Calculated properties

SOGGA predicts that Cu_{Mn} in B2 NiMn (site fraction 1/16) has a density of states within about 0.4 eV of the Fermi level of 0.704 states/eV per atom, a spin polarisation near the Fermi level of -40.01 %, a net spin moment of the cell of 65.99 μB and a largest spin moment on one atom of 3.496 μB.
PBEsol predicts that a slab cut parallel to the (110) plane of calcium tin oxide (thickness ≈ 12 Å, indices referred to the ordered cell, Pb substituted for the outermost Ca) has an electron affinity of 3.87 eV.
PBEsol+DMFT gives Zr_{Ir} in D019 MoIr3 (16.7% Zr doping) a largest lasting moment of a d shell in the paramagnet of 0.193 μB and a largest instantaneous moment of a d shell of 1.789 μB.
r²SCAN+D3(BJ)-ATM gives the (010) surface of Rb2CdFCl3 (space group Immm) (12.9 Å film) an ionization potential of 6.44 eV.
HSE06 gives rhombohedral PdGaO2(11-20) surface (space group R-3m) (thickness t = 5.9 Å) (remark: doubtful: it includes the strain energy of another functional's geometry) a surface energy of 1.17 J/m².
r2SCAN predicts that monoclinic ZrMo2Se4Te2 (space group Cm) has a density of states within about 0.2 eV of the Fermi level of 0.467 states/eV per atom.
PBEsol predicts that the (11-20) surface of Ti4AlSiC2 (space group P-6m2) (4.5 Å film) has a density of states within about 0.2 eV of the Fermi level of 0.711 states/eV per atom.
MACE-MPA-0 (machine-learned potential) gives monoclinic NaMn3O6(010) surface (space group C2/m) (thickness t = 4.2 Å) a surface energy of 1.17 J/m².
PBEsol predicts that Mo_{Mn} in cubic TiW2Mn (space group F-43m) (site fraction 1/8) has a substitution energy of 0.12 eV.
PET-OMat-S+D3(BJ) (machine-learned potential) predicts that monoclinic In2Al2BAs4P (space group Cm) has an energy of formation of -0.12 eV per atom.
HSE06 predicts that Ti_{W} in tetragonal W2RhCo (space group I4/mmm) (site fraction 1/16) has a density of states within about 0.4 eV of the Fermi level of 0.442 states/eV per atom.
AM05 gives orthorhombic Rh2Pt(100) surface (space group Pnma) (thickness t = 5.4 Å) a work function of 4.73 eV.
PBEsol gives monoclinic aluminium selenide (space group Cm) (remark: doubtful: it relaxed to a cell whose proportions differ from the given one's by over 8%) a mean electron mass of 0.35 electron masses.
r2SCAN predicts that orthorhombic CsO2Cl(100) surface (space group Cmcm) (thickness t = 16.2 Å) has an electron affinity of 2.08 eV.
PBEsol predicts that orthorhombic Co2Pt2Cu(110) surface (space group Imm2) (thickness t = 6.4 Å) has a surface energy of 1.93 J/m².
PBEsol predicts that neutral v_{Al} (next to 12 Ti) in monoclinic Ti8Al3 (space group C2/m) (Al-rich case, periodic cell with 33 atoms) has a defect formation energy of 3.44 eV.